Calculated properties

HSE06 gives AgInSn5 (P4/mmm) a V/N of 27.4 Å³ per atom.